1. monoclinic Cs2Rb2PuO6 (C2/m, No. 12): r²SCAN theoretical least direct gap with spin-orbit coupling 0.47 eV
2. monoclinic BaHfGeO5 (C2/c, No. 15): r²SCAN theoretical least direct gap with spin-orbit coupling 4.24 eV
3. orthorhombic BeSnCl4 (Pmn21, No. 31): r2SCAN+rVV10 theoretical least direct gap with spin-orbit coupling 3.36 eV
4. monoclinic YAuTe2 (Cm, No. 8): r2SCAN+rVV10 theoretical least direct gap with spin-orbit coupling 0.69 eV